Simulation summary

ZrTi4Te8 (R-3m) was studied in r2SCAN+rVV10, where its incompressibility equals 48 GPa.
Within r2SCAN+rVV10, the gold bismuth antimonide Au2BiSb (Pmmn, orthorhombic) is found to have a calculated Eg of 0.00 eV.
Within r²SCAN, K2CoPt2S4 (C2/m) is found to have an electron effective mass of 3.10 m₀.
Within r²SCAN, Mg5SeS4 (I4/mmm, tetragonal) is found to have an electron effective mass for density of states calculations of 0.72 m₀, an electron effective density of states (Nc) at room temperature of 1.5e+19 cm^-3, a spacing of the two lowest CBs of 0.19 eV, an effective hole mass of 1.0 m₀, a mdh* of 3.1 m₀ and an effective density of states in the valence band at room temperature of 1.4e+20 cm^-3.
Within HSE, the barium bismuth plutonium oxide BaBiPuO6 (P-31c, trigonal) is found to have a calculated Eg of 2.89 eV.
Within r2SCAN + SOC, C22H16Cl2N6O4 (P-1, triclinic) is found to have a r²SCAN bandgap including SOC of 1.55 eV.
Within r²SCAN, HfRh8Sb2 (Immm) is found to have a closest Rh–Sb contact distance of 2.65 Å, a nearest-neighbour spacing d(Rh–Rh) of 2.70 Å and a closest Hf–Rh contact distance of 2.74 Å.
Within r²SCAN, Ti(SO3)2 (P21/c, monoclinic) is found to have an electronic band gap at the r2SCAN level without SOC of 2.17 eV.